First-principles data

Calculations on a neutral Na vacancy in NaHF2 (space group Pnnm) (32-atom cell) with r2SCAN meta-GGA yield a M_tot per cell of 1 μB and a maximum spin magnetic moment on a single atom of 0.226 μB.
Calculations on BaAgAuF12 (space group Pmm2) with vdW-DF-cx (remark: doubtful: the gap is so narrow that the bands may be inverted) yield an effective mass of electrons of 0.82 mₑ.
Calculations on Y2ZrP3 (space group I4/mmm) with r2SCAN+SOC yield a mean density of states in a window of roughly ±0.2 eV centred on E_F of 0.253 states/eV per atom.
Calculations on Pb2Sn2SSe3 (space group C2/m) with r2SCAN meta-GGA yield an a of 7.414 Å, a cell parameter along the b axis of 4.278 Å, a unit-cell edge length c of 14.20 Å, a volumetric mass density of 6.896 g/cc, a nearest-neighbor distance averaged over all atoms of 3.006 Å and an average distance between Se and its 6 nearest neighbours of 3.037 Å.
With rMS-RPBEl, we obtain for Mg2Rh2Al (space group P4/mbm) a mean density of states in a window of roughly ±0.2 eV centred on E_F of 0.262 states/eV per atom.
Calculations on the (101) surface plane of SrLa3Zn2 (space group P4/mmm) (14.5 Å film) with HSEsol (remark: doubtful: it includes the strain energy of another functional's geometry) yield a surface energy γ of 0.9 J/m².
Calculations on the (110) surface of Rb3BAs2 (space group C2/c) (13.0 Å film) with HISS (remark: doubtful: it includes the strain energy of another functional's geometry) yield a surface energy γ of 0.2 J/m².
Calculations on the (110) surface plane of Sc4RuAg3 (space group P4/mmm) (4.6 Å film) with DFT (PBEsol) yield a mean density of states in a window of roughly ±0.2 eV centred on E_F of 0.935 states/eV per atom.
With r2SCAN meta-GGA, we obtain for Nb4Ru (space group R-3m) a volumetric mass density of 9.264 g/cc, a nearest-neighbor distance averaged over all atoms of 2.759 Å, an a of 4.588 Å, a unit-cell edge length c of 13.94 Å and an average distance between Nb and its 4 nearest neighbours of 2.782 Å.
With r2SCAN meta-GGA, we obtain for Cd_Ca in CaCu3 (space group R-3m) (1 in 8) a mean density of states in a window of roughly ±0.4 eV centred on E_F of 0.375 states/eV per atom.
With DFT (PBEsol), we obtain for K_La (next to 1 Bi, 3 Sb and 2 Te) in La6BiSb3Te2 (space group P-1) (1 in 18) an energy of substitution of 1.8 eV.
With r2SCAN meta-GGA, we obtain for Sb_S (site 2 of 6) in scandium(III) sulfide (Sc2S3) (space group P-1) (1 in 24) an a of 6.406 Å, a cell parameter along the b axis of 6.439 Å, a unit-cell edge length c of 12.35 Å, a ⟨d_NN⟩ (dopant site, 4-fold coordination) of 2.912 Å and a relative change in volume per atom of 1.572 %.